Simulation summary

* elementary step Rh(CH$_{2}$CHCH$_{2}$)(CO)$_{2}$* + O* → Rh(CH$_{2}$CHCH$_{2}$)(CO)* + CO$_{2}$* on Rh(111): harmonic transition-state theory on optB88-vdW//rev-vdW-DF2 (remark: the same calculation in rev-vdW-DF2 missed its lab check on barriers; the path may rise further; only an estimate, as no saddle converged) log10 of the site-normalized forward rate constant in s⁻¹ at unit coverages, 200 °C -4.9, log10 of the site-normalized forward rate constant in s⁻¹ at unit coverages, 300 °C -1.8, log10 of the site-normalized forward rate constant in s⁻¹ at unit coverages, 400 °C 0.4, common logarithm of the rate constant of the back reaction in s⁻¹ per site, at 300 °C and unit coverages 2.8
* 1 ML pseudomorphic Mo/Ru(0001): r²SCAN+rVV10 (remark: the added element's arrangement is assumed) d-band center of surface-layer Mo relative to the Fermi level 0.00 eV
* the gas-phase dissociative electron attachment e⁻ + ZrF2Cl → ZrFCl + F⁻: CCSD(T)//ωB97X-D3(BJ) (remark: not checked against measurements) minimum energy thermochemically required for the reaction at 0 K 3.61 eV
* isolated Al adatom on Al(111) with 0.25 ML of Zn substituted into the surface layer: r²SCAN+rVV10 (remark: not checked against measurements; a lower route may have been missed; the added element's arrangement is assumed) adatom–substrate atom exchange barrier 0.366 eV